First-principles data

We ran HSE06-D3(BJ)//r²SCAN+rVV10 on the reaction [C2H2O2]H* + RuO4 → [C2H2O2]ORuO2(OH)* at a full inhibitor layer of acetic acid (bound by AcOH + OH* → C2H3O2* + H2O; 3.4 per nm²) on amorphous SiO2 surface with an OH density of 4.1 nm⁻² (1.45 nm² supercell) (remark: not checked against measurements; one patch of a glass that a learned potential made; the slab has a lower form) and found that its transition-state energy relative to the separated reactants is 0.92 eV, its surface reaction barrier starting from the adsorbed state is 1.50 eV and its energy change of reaction from isolated reactants to adsorbed products is -1.83 eV.
We ran optB88-vdW//r²SCAN+rVV10 on the reaction [CH3O]* + Mo(PhEt)2 → [CH3O]Mo(PhEt)* + PhEt (Mo(PhEt)2 = bis(ethylbenzene)molybdenum) at a full inhibitor layer of trimethoxy(propyl)silane (bound by Si(nPr)(OMe)3 → SiC5H13O2* + CH3O*; 1.7 per nm²), less one molecule per cell, on clean (100) surface of TiN (1.78 nm² supercell) (remark: not checked against measurements; from a constrained structure, not a true saddle; its electronic state is in doubt) and found that its transition-state energy relative to the separated reactants is 1.36 eV and its surface reaction barrier starting from the adsorbed state is 2.53 eV.
When the reaction O-H* + MoCl5 → O-MoCl4* + HCl at a full inhibitor layer of aniline (bound by aniline + OH* → C6H6N* + H2O; 4.5 per nm²), less one molecule per cell, on amorphous Al2O3 surface with an OH density of 7.2 nm⁻² (1.11 nm² supercell) is calculated with HSE06-D3(BJ)//r²SCAN+rVV10 (remark: not checked against measurements; a surface atom is drawn up, over an unknown barrier; an unconfirmed saddle; one patch of a glass that a learned potential made; the slab has a lower form), the transition-state energy relative to the separated reactants is 1.01 eV, the surface reaction barrier starting from the adsorbed state is 1.75 eV and the ETS(inhibited) − ETS(uninhibited), each at its best site is 2.46 eV.
When the reaction [C4H7O]* + Hf(MeCp)2Me(OMe) → Me* + [C4H7O]Hf(MeCp)2(OMe)* (Hf(MeCp)2Me(OMe) = methoxo(methyl)bis(methylcyclopentadienyl)hafnium) at a full inhibitor layer of butanal (bound by butanal → C4H7O* + ½ H2; 4.0 per nm²) on bare W(110) (1.48 nm² cell) is calculated with r²SCAN+rVV10 (remark: not checked against measurements; from a constrained structure, not a true saddle), the transition-state energy relative to the separated reactants is 1.71 eV and the surface reaction barrier starting from the adsorbed state is 2.49 eV.
We ran r²SCAN+rVV10 on the reaction WF6 → WF5* + F* at a full inhibitor layer of acetic acid (bound by AcOH + NH2* → C2H3O2* + NH3; 4.3 per nm²) on amorphous Si3N4 with 4.3 NH2 and 4.3 NH per 100 Å² of surface (1.16 nm² supercell) (remark: not checked against measurements; its edge-sharing tetrahedra may be unusually reactive; one patch of a glass that a learned potential made; the slab has a lower form) and found that its transition-state energy relative to the separated reactants is -0.21 eV, its surface reaction barrier starting from the adsorbed state is 0.29 eV, its ETS(inhibited) − ETS(uninhibited), each at its best site is 0.33 eV and its energy change of reaction from isolated reactants to adsorbed products is -0.97 eV.
We ran optB88-vdW//r²SCAN+rVV10 on the reaction O-H* + Hf(OtBu)4 → O-Hf(OtBu)3* + tBuOH (Hf(OtBu)4 = tetrakis(tert-butoxo)hafnium) at a full inhibitor layer of ethanol (bound by EtOH + OH* → C2H5O* + H2O; 5.9 per nm²) on amorphous HfO2 with 6.7 OH per nm² (1.19 nm² cell) (remark: not checked against measurements; a lower path may exist; from a constrained structure, not a true saddle; one patch of a glass that a learned potential made) and found that its transition-state energy relative to the separated reactants is 4.39 eV and its ETS(inhibited) − ETS(uninhibited), each at its best site is 6.44 eV.
We ran optB88-vdW//r²SCAN+rVV10 on the reaction [C6H17N2Si]* + Ru(dmpd)2 → dmpd* + [C6H17N2Si]Ru(dmpd)* (Ru(dmpd)2 = bis(2,4-dimethylpentadienyl)ruthenium) at a full inhibitor layer of bis(dimethylamino)dimethylsilane (bound by SiMe2(NMe2)2 → SiC6H17N2* + ½ H2; 1.9 per nm²) on clean Ru(0001) (1.57 nm² supercell) (remark: not checked against measurements; from a constrained structure, not a true saddle) and found that its transition-state energy relative to the separated reactants is 2.83 eV and its surface reaction barrier starting from the adsorbed state is 3.77 eV.
When the reaction Nb-O + H2O → Nb-OH + H-O of one molecule with one Nb-O bond in amorphous Nb2O5 (at one 1.86 Å bond picked for a low transition state and for a low product, with the attacked Nb bonded to 5 O, and the leaving O to 2 Nb at an angle of 110° to the bond) is calculated with r²SCAN+rVV10 (remark: barely checked against measurements; a learned potential made the glass; other bonds change too; probably about 0.2 eV too low, to judge by coupled cluster on molecules; the search is unsure in glasses with a metal; the attacked bond doesn't fully break; counted from a lower form of the glass), the reaction barrier measured from the free molecule and the empty glass is -0.42 eV.
We ran PBE0-D3(BJ) on r²SCAN+rVV10 geometries on the reaction Si-O + HBr → Si-Br + H-O of one molecule with one Si-O bond in Si32C16O48H32 supercell representing OSG (SiCOH) with one CH2 bridge per three oxygen bridges (one representative site, d(Si–O) = 1.62 Å, ∠Si–O–Si = 136°, attacked Si bound to 4 O, leaving O to 2 Si) (remark: barely checked against measurements; the glass is a bond-switching model; probably about 0.2 eV too low, to judge by coupled cluster on molecules; the attacked bond doesn't fully break) and found that its reaction barrier measured from the free molecule and the empty glass is 1.34 eV and its Ea (from the molecule's lowest state next to the bond) is 1.04 eV.
When the reaction [C4H9S]* + MoCl5 → Cl* + [C4H9S]MoCl4 at a full inhibitor layer of butanethiol (bound by BuSH + OH* → C4H9S* + H2O; 2.7 per nm²) on amorphous TiO2 surface with an OH density of 4.1 nm⁻² (1.46 nm² supercell) is calculated with HSE06-D3(BJ)//r²SCAN+rVV10 (remark: not checked against measurements; from a constrained structure, not a true saddle; one patch of a glass that a learned potential made; the products lie above the transition state), the transition-state energy relative to the separated reactants is -1.66 eV.
We ran RPBE//r²SCAN+rVV10 on the reaction Hf(OiPr)4 → C12H27HfO4* + H* (by C-H scission; Hf(OiPr)4 = tetraisopropoxohafnium) on bare C54-phase TiSi2(001) (1.57 nm² supercell) (remark: r2SCAN+rVV10 missed its lab check on barriers; the slab has a lower form) and found that its transition-state energy relative to the separated reactants is 0.56 eV.
When the reaction MoOCl4 → MoOCl3* + Cl* at a full inhibitor layer of acetic acid (bound by AcOH → C2H3O* + O* + ½ H2; 3.9 per nm²), less one molecule per cell, on clean Mo(110) (1.54 nm² supercell) is calculated with rev-vdW-DF2//r²SCAN+rVV10 (remark: not checked against measurements; from a constrained structure, not a true saddle), the transition-state energy relative to the separated reactants is -2.98 eV and the surface reaction barrier starting from the adsorbed state is 0.07 eV.
We ran rev-vdW-DF2//r²SCAN+rVV10 on the reaction [C6H6N]* + TaCl5 → Cl* + [C6H6N]TaCl4 at a full inhibitor layer of aniline (bound by aniline → C6H6N* + ½ H2; 5.4 per nm²), less one molecule per cell, on clean Cu(111) (1.48 nm² supercell) (remark: not checked against measurements; a higher saddle may lie on the way; a lower path may exist; an unconfirmed saddle) and found that its transition-state energy relative to the separated reactants is 2.02 eV and its surface reaction barrier starting from the adsorbed state is 2.45 eV.
We ran PBE0-D3(BJ) on r²SCAN+rVV10 geometries on the reaction Si-O + NH3 → Si-NH2 + H-O of one molecule with one Si-O bond in a-SiO2 with OH:Si = 1:6 (Si36O75H6 cell) (one bond selected for low ETS, r = 1.64 Å, CN(attacked Si) = 4 O, CN(leaving O) = 2 Si, θ(Si–O–Si) = 120°) (remark: barely checked against measurements; the glass is a bond-switching model; probably about 0.2 eV too low, to judge by coupled cluster on molecules) and found that its reaction barrier measured from the free molecule and the empty glass is 0.31 eV and its Ea (from the molecule's lowest state next to the bond) is 0.90 eV.